Simulation summary

PBEsol gives the band of the antisymmetric C-H stretch of CH3 bonded to C (the higher in wavenumber of 2 such; one mode per cell) at the reacting site after the step O-MoCl4* + BEt3 → O-MoEtCl3* + BEt2Cl (earlier: MoCl5 binds at O-H and loses Cl as HCl) on α-cristobalite SiO2(101) with 4.9 single silanols per nm² (1.6 nm² cell) (remark: such values missed their lab check in r2SCAN+rVV10; the product may have lower forms) a harmonic wavenumber of 3006 cm-1.